Simulation summary

| crystal | space group | case | method | remark | result |
|---|---|---|---|---|---|
| Cu2O(100) with a bridging OH density of 5.6 nm⁻², as a model of the native oxide on Cu | - | bis(dimethylamino)dimethylsilane adsorbed, 1.43 nm² cell, gas at 10 Pa | transition-state theory on r2SCAN+rVV10 | not checked against measurements | log10 of the equilibrium fractional coverage by the intact molecule, ignoring reactions (250 °C) -5.7 |
| isolated neutral P–Ba diatomic system | - | lowest electronic state found, relative to the separate atoms | scalar-relativistic ωB97M-V | not checked against measurements | interaction energy (0.6 Å apart) 882.2 eV; interaction energy (0.7 Å apart) 533.6 eV; interaction energy (0.8 Å apart) 341.1 eV; interaction energy (0.9 Å apart) 231.6 eV; interaction energy (1 Å apart) 161.5 eV; interaction energy (1.1 Å apart) 111.6 eV |
| amorphous In-Ga-Zn oxide (In:Ga:Zn = 4:1:1) | - | 13 O atoms (those within 4 Å of the defect) at an O vacancy (charge 0; the missing O was bonded to 3 In and 1 Zn; nearest metals In at 1.9 Å, In at 2.0 Å, In at 2.4 Å, Zn at 2.7 Å and Ga at 3.6 Å) | DFT-r2SCAN | not checked against measurements; a learned potential made the glass; it may ionize in a larger cell | mean initial-state O 1s binding-energy shift (relative to the same atoms without the defect) 0.05 eV |
| AlN with dual cation substitution by Mg (8.33%) and Ta (4.17%) in the layered-hexagonal (h-BN-type) phase, layers held planar | - | stress-free, one quasi-random Al42Mg4Ta2N48 cell | HSE06 on r2SCAN+rVV10 geometries | this method missed its lab check | calculated band gap (counting any defect levels) 2.92 eV |
| amorphous oxide of Ga and Zn in the atomic ratio 5:1 | - | Ga atom (bonded to 5 O at 1.89 to 1.97 Å) (the lower in coupling of 2 such), defect-free, quenched sample 1 | DFT-r2SCAN | such values missed their lab check; a learned potential made the glass | quadrupole coupling C_Q of ⁷¹Ga 11.3 MHz; field-gradient asymmetry η 0.79 |
| O on N's site in a stack of monoclinic ZrO2(010) between TiN(001) electrodes with 5.5 more O per nm² | - | in the electrode's outer plane at interface 1, at a site bonded to 5 Ti, 9.2×10¹³ per cm² | DFT-r2SCAN | one site in one model | length of the O atom's shortest bond, to Ti 2.07 Å; Bader charge of the O atom -1.36 e |
| amorphous Si3N4 with 4.3 NH2 and 4.3 NH per nm² | - | reaction N-[C4H8O]* + Hf(OtBu)4 → N-Hf(OtBu)3* + [C4H8O]OtBu* (Hf(OtBu)4 = tetrakis(tert-butoxo)hafnium) at a full inhibitor layer of butanal (bound by butanal → C4H8O*; 0.9 per nm²), 1.16 nm² cell | optB88-vdW//r2SCAN+rVV10 | not checked against measurements; its edge-sharing tetrahedra may be unusually reactive; one patch of a glass that a learned potential made; the slab has a lower form | reaction energy (from the separated reactants to the adsorbed products) -0.34 eV |
| aqueous [B(C2H4NO2)(OH)2] | - | tetrahedral, singlet, ligand bound by 1 amine N and 1 carboxyl O; ligand, in any protonation state: glycinate | ωB97M-V/SMD//B3LYP-D4 with no outer waters | - | intrinsic atomic orbital charge on B 0.91 e; intrinsic atomic orbital charge on the glycinate ligand -0.12 e; mean intrinsic atomic orbital charge per hydroxide ligand -0.40 e; intrinsic atomic orbital charge on the most positive H 0.404 e |
| the gas-phase reaction GaCl2(NHMe) → GaCl2 + NHMe | - | - | PBE0-D3(BJ) | not checked against measurements | bond dissociation enthalpy at 298 K 318.0 kJ/mol; reaction entropy at 298 K and 1 bar 173 J/(mol K) |
| (Zn + Sb)-doped rutile TiO2 (8-f.u. cell, Ti sites substituted with 1 Zn and 2 Sb) | - | lowest arrangement found, stress-free, space group Imm2, the ideal rutile cell's axes a ≤ b, single domain at 0 K and fixed strain | DFT (LDA) | the same calculation in r2SCAN+rVV10 missed its lab check; functionals disagree over twofold along one direction; the cell is polar, so this may be a frozen ferroelectric's response; undoped rutile TiO2 comes out much too soft | mean static permittivity 80.7; static permittivity along a 104; static permittivity along b 104; static permittivity along c 33.4 |
| ferroelectric Pca2_1 Hf0.5Zr0.5O2(001) film sandwiched between Cu(111) electrodes under short-circuit conditions | - | 8 cation planes thick, ordered alloy, fcc Cu strained to fit the film, abrupt single-domain model, polarization counted from cubic fluorite | RPBE on r2SCAN+rVV10 geometries | not checked against measurements | out-of-plane electric field in the film (negative if it opposes the polarization) 2.5 MV/cm |
| non-crystalline In–Ga–Zn oxide with [In]:[Ga]:[Zn] = 4:2:3 | - | O atom (bonded to 1 In, 1 Ga and 2 Zn; 3.84 Å from the defect) at interstitial H (charge -1; as a hydroxyl; nearest metals Zn at 2.4 Å, Ga at 2.5 Å, Zn at 3.0 Å, In at 3.2 Å and Ga at 3.3 Å) | DFT-r2SCAN | such values missed their lab check; a learned potential made the glass; it may ionize in a larger cell; metals trap two of the electrons, and in HSE06 such forms are almost never as stable as charge +1; includes a lasting rearrangement of the glass | quadrupole coupling C_Q of ¹⁷O 1.72 MHz; field-gradient asymmetry η 0.28 |
| the reaction CH3C(O)O* → CH2C(O)O* + H* on Mo(110) | - | - | r2SCAN+rVV10//rev-vdW-DF2 | the same calculation in rev-vdW-DF2 missed its lab check | activation barrier from the adsorbed reactant 0.67 eV |
| gaseous As(NMe2) | - | name: (dimethylamido)arsenic | ωB97M-V//ωB97X-D3(BJ) | a ground state's spin is unsure | As 4p share of the orbital emptied by vertical ionization 60 %; N 2p share of the orbital emptied by vertical ionization 32 %; H 1s share of the orbital emptied by vertical ionization 6 %; root-mean-square radius of the orbital emptied by vertical ionization 1.8 Å |
| amorphous In-Ga oxide (In:Ga = 3:1) | - | O atom (bonded to 1 In and 2 Ga; to 2 In and 2 Ga without the defect; 2.62 Å from the defect) at an O vacancy (charge 0; the missing O was bonded to 1 In and 2 Ga; nearest metals Ga at 1.5 Å, In at 1.9 Å, Ga at 2.4 Å, Ga at 2.7 Å and Ga at 3.5 Å) | DFT-r2SCAN | not checked against measurements; a learned potential made the glass; with the core hole its sign may differ | initial-state O 1s binding-energy shift (relative to its element's mean in the defect-free film) 0.74 eV; initial-state O 1s binding-energy shift (relative to the same atom without the defect) 0.27 eV |
| pristine (010) facet of Pnma NiSi (smallest lattice constant b) | - | C atom (in C2H5Zn; bonded to 2 H, C and Zn, and to Ni of the surface) of reacted ZnEt2 (split into C2H5Zn (on Ni and Si) and C2H5 (on Si)), coverage 0.44 per nm² | r2SCAN ΔSCF on r2SCAN+rVV10 geometries | not checked against measurements; the thin slab distorts; the surface is metastable, as it has a lower form; other products may be lower | core-level C 1s binding-energy shift (relative to C bonded to 2 H, C and Zn in gaseous ZnEt2, after adding the adsorbate-free surface's work function) -1.36 eV; initial-state part of the C 1s shift (relative to C bonded to 2 H, C and Zn in gaseous ZnEt2, after adding the adsorbate-free surface's work function) 1.39 eV; final-state (screening) part of the C 1s shift (relative to C bonded to 2 H, C and Zn in gaseous ZnEt2, after adding the adsorbate-free surface's work function) -2.75 eV |
| copper (Cu) | No. 225 | substitutional In-Pt pair (both on Cu sites), 108-site supercell, 3.56 Å apart, on lattice sites 3.57 Å apart, sharing 4 host neighbours | DFT-r2SCAN | - | shortest Pt-Cu distance 2.58 Å; displacement of Pt off the lattice site 0.00 Å |
| reaction in water in which HF, acting with H3PO4, cleaves the Si–O bond of a Si(OH)2F-OSiH3 cluster used to model SiO2 | - | 3 further explicit waters, etchant at 1 mol/L, its parts already together, associative path | B3LYP-D4/C-PCM | this method missed its lab check | Gibbs energy rise at 25 °C (between the two points that set ωB97M-V's barrier) 44.3 kJ/mol |
| zinc blende aluminium antimonide | - | Sn_Sb, charge -1, no free-carrier scattering, 1e20 defects/cm³ | PBEsol (partly with r2SCAN force constants) + T-matrix and Boltzmann transport | the same calculation in r2SCAN missed its lab check on dopants that give free carriers; the defect's scattering is probably a little low; the change in the bonds probably reaches beyond the atoms calculated | lattice thermal conductivity at 300 K (with only the defect's force-constant change) 35.9 W/(m K) |
| m-phase HfO2(010) film between TiN(001) contacts with 3.7 added oxygen atoms per square nanometer | - | Ti atom (bonded to 1 O at 1.95 Å, 4 N at 2.04 to 2.26 Å and 1 C at 2.08 Å; bonded to the added C; in the electrode's outer plane) at C on N's site (in the electrode's outer plane) in a stack | LAK ΔSCF on r2SCAN geometries | atoms' shifts narrowly missed their lab check; one small model of the interface | core-level Ti 2p binding-energy shift (relative to the same atom without the defect) -0.09 eV |
| SiHBr2(ads) → SiHBr(ads) + Br(ads) on Si-terminated Mo3Si(110) | - | - | rev-vdW-DF2 | this method missed its lab check | activation barrier from the adsorbed reactant 0.16 eV |
| slab model of the orthorhombic Pca21 HfO2 (011) surface (free-standing, 8 cation layers) | - | polar axis c, with 1 H2O taken up on each face per 37 Å² cell | PBEsol on r2SCAN+rVV10 geometries | not checked against measurements; sensitive to the arrangement of H | vacuum level at the polarization's positive face minus that at its negative face -2.18 eV |
| CoSi2(111) without adsorbates, its outer trilayer consisting of one Co plane between two Si planes | - | C atom (in C3H5O; bonded to 2 H and 2 C) of reacted EtCOOH (split into C3H5O (on Co and Si) and OH (on Si)), coverage 0.91 per nm² | r2SCAN+rVV10 | other products may be lower | bond length C-H 1.09 Å; shortest bond length C-C 1.50 Å; longest bond length C-C 1.53 Å; height above the adsorbate-free surface's top heavy atom 2.6 Å |
| Ge(111) with a full monolayer of Cl, one bound to each top Ge atom | - | surface Ge atom (bonded to Cl and 3 Ge; 2.2 Å below the surface's top heavy atom; one of 9 alike) | HSE06 ΔSCF on r2SCAN+rVV10 geometries | a 3p hole stands in for the 3d one | core-level Ge 3d5/2 binding energy (from the vacuum level, calibrated to one measured line) 36.03 eV; core-level Ge 3d5/2 binding-energy shift (relative to the substrate's own line) 0.47 eV |
| non-crystalline In–Ga–Zn oxide with [In]:[Ga]:[Zn] = 1:3:2 | - | Zn atom (bonded to 5 O; to 6 O without the defect; 2.04 Å from the defect) at an O vacancy (charge 0; the missing O was bonded to 1 Ga and 3 Zn; nearest metals Zn at 1.4 Å, Ga at 1.6 Å, Zn at 2.0 Å, Zn at 2.0 Å and Ga at 3.1 Å) | DFT-r2SCAN | such values missed their lab check; a learned potential made the glass; the sign means little, as η is near 1 | quadrupole coupling C_Q of ⁶⁷Zn 13.0 MHz; field-gradient asymmetry η 0.95 |
| wurtzite CoO(0001) with 5.7 bridging OH per nm² (a model of cobalt's native oxide) | - | reaction RuCp2 → C10H9Ru* + H* (by C-H scission, and then H2O leaves to the gas, taking the surface's OH with it; RuCp2 = bis(cyclopentadienyl)ruthenium), 1.40 nm² cell, gas at 10 Pa | transition-state theory on r2SCAN+rVV10 | not checked against measurements | Arrhenius activation energy of desorption of the gaseous product (250 °C) 1.00 eV; log10 of the prefactor of desorption of the gaseous product in s⁻¹ (250 °C) 16.7; log10 of the rate constant of desorption of the gaseous product in s⁻¹ (250 °C) 7.1 |
| tricarbonyl(1,3-cyclohexadiene)ruthenium adsorbed on amorphous SiO2 with 4.1 OH per nm² | - | coverage 0.69 per nm², intact | ωB97M-V//r2SCAN+rVV10 | the same calculation in r2SCAN+rVV10 missed its lab check; one small patch, and a learned potential made the glass; the surface is metastable, as it has a lower form | adsorption energy (negative if bound) -0.96 eV |
| rhombohedral barium metatitanate | - | In_Ba | DD-RSH-CAM | a charge may not be stable; this method missed its lab check | transition level above valence band (+1/0) 3.37 eV; transition level below conduction band (+1/0) 1.94 eV; transition level above valence band (0/-1) 3.51 eV; transition level below conduction band (0/-1) 1.79 eV |
| antipolar orthorhombic (Pbca) ZrO2 with Y on 6.25% of the cation sites and compensating vacancies on 1.56% of the O sites | - | stress-free, one quasi-random Zr30Y2O63 cell | DFT-PBEsol | not checked against measurements | energy relative to the polar Pca21 phase -6.5 meV per formula unit |
| Al adatom on free-standing single-layer 1H-MoS2 with a 21.8° tilt boundary of 5- and 7-fold rings containing Mo-Mo bonds | - | where it lands, in a periodic sheet of 120 atoms | HSE06+rVV10 on r2SCAN+rVV10 geometries | the cell has a second, opposite boundary | highest filled level relative to the vacuum (on the atom's side) -5.62 eV; lowest empty level relative to the vacuum (on the atom's side) -5.13 eV |
| bare (100) surface of TiN | - | ordered monolayer of the thiol C11H24S (R-SH → RS* + ½ H2, R = undecyl), 3.74 molecules per nm², 1 per cell | optB88-vdW on rev-vdW-DF2 geometries | not checked against measurements | reaction energy per molecule (from the uncoated surface and the gas, negative if favourable) -2.43 eV |
| La atom inserted into amorphous Si3N4 | - | Fermi level at mid-gap | r2SCAN+rVV10 on r2SCAN geometries | not checked against measurements; a learned potential made the glass; the guest binds to a flaw of the glass in some cells | most stable charge state 1 e |